Calculated properties

- tetragonal Co3 Ga4 Mn1 (No. 123), (111) surface plane: r²SCAN work function 4.6 eV
- tetragonal Hf2 O6 V1 (No. 136), double counting: following, bands: pbesol, kelvin: 600: PBEsol+DMFT at 600 K spectral weight on magnetic ions normalised to the total at the poorer edge of the DMFT energy gap, assigned 0 if there is no gap or a broad band sets it 81 %
- Ag3ScO3 (P63/mmc): r²SCAN formation enthalpy -1.3 eV/atom
- monoclinic Fe1 Ni1 Y3 (No. 12), (001) surface plane: r²SCAN work function 3.2 eV
- cubic Os1 Te1 Zr1 (No. 216): r²SCAN calculated min. direct gap 0.61 eV
- rhombohedral Ca1 H6 Pt1 (No. 166): the RPA on a reaction (on r²SCAN's orbitals, with some energies from r²SCAN) (remark: from its rivals) average energy to remove all H2 in the random phase approximation 0.43 eV per molecule
- NaLaCu2O4 (I4/mmm): r²SCAN+U volume 12 Å³ per atom
- monoclinic Ir1 O5 P2 (No. 15): r²SCAN+rVV10 (remark: the magnetic order is undecided) maximum on-site magnetic moment 0.31 μ_B, magnetization 0.00 T, absolute spin polarisation at the Fermi level 0.00 %, min(E_non-FM) − E_FM -2 meV per magnetic atom
- orthorhombic Ba3 Bi1 P1 (No. 62): r²SCAN+rVV10 volume 43 Å³ per atom
- PtGe3 (Im-3): r²SCAN volume 20 Å³ per atom
- orthorhombic S2 Se1 Th3 (No. 71): r²SCAN shear modulus G 38 GPa, elastic modulus 102 GPa
- rhombohedral As3 La1 Li6 (No. 160), (0001) surface plane: r²SCAN surface energy per unit area 0.4 J m-2
- monoclinic Mo2 O5 Sr2 (No. 15): r²SCAN theoretical density 5.93 g/cm3, energy relative to competing phases 75 meV/atom, cohesive energy 5.69 eV/atom
- NiInGe (P21/m): r²SCAN formation enthalpy -0.2 eV/atom
- orthorhombic Er1 Hf1 Si2 Zn1 (No. 25): r²SCAN volume 18 Å³ per atom
- orthorhombic Ga1 W1 (No. 57): r²SCAN formation enthalpy 0.0 eV/atom
- hexagonal Li2 Mg1 Sb2 Te3 Ti3 (No. 186): r²SCAN theoretical density 4.91 g/cm3, energy relative to competing phases 121 meV/atom, cohesive energy 3.56 eV/atom, density of states at the Fermi level 0.13 per eV per atom
- cubic C1 Mn1 Ti3 Zn2 (No. 227): r²SCAN shear modulus G 81 GPa, elastic modulus 203 GPa
- Ag2MnV3S8 (R3m): r²SCAN+rVV10 volume 18 Å³ per atom
- orthorhombic Bi1 F6 K1 Tl1 (No. 65): G0W0@HSE06 minimum direct G0W0 band gap (HSE06 starting point) 5.45 eV, minimum direct gap minus fundamental gap (G0W0 on HSE06) 0.22 eV
- NiAlAsSe (Pca21): r²SCAN+rVV10 formation enthalpy -0.3 eV/atom
- triclinic Cu3 Ru1 Si3 (No. 2): r²SCAN volume 13 Å³ per atom
- K2NiF4-type Ca2GeO4 (I4/mmm), (001) surface: r²SCAN E_vac − E_VBM 4.7 eV
- monoclinic Mo1 Rh8 (No. 12): r²SCAN bulk modulus 283 GPa
- Sc4ZrN2 (C2/m): r²SCAN (remark: the magnetic order is undecided) maximum on-site magnetic moment 0.44 μ_B, magnetization 0.00 T, absolute spin polarisation at the Fermi level 0.00 %, min(E_non-FM) − E_FM -2 meV per magnetic atom
- In2GeS5 (Fddd): r²SCAN+rVV10 volume 23 Å³ per atom
- orthorhombic B2 Mo2 Tc1 (No. 65): r²SCAN bulk modulus 321 GPa
- monoclinic Al1 As1 In2 P2 (No. 5): r²SCAN+rVV10 volume 24 Å³ per atom
- TiV3O8 (P1): r²SCAN+U magnetization M 0.2 Bohr magnetons per atom
- Ga3O2N (Pnma): r²SCAN calculated min. direct gap 1.86 eV
- La2Mg3Ge3 (C2/m): r²SCAN formation enthalpy -0.7 eV/atom
- hexagonal Co1 Lu1 O3 (No. 185): r²SCAN+U bulk modulus 169 GPa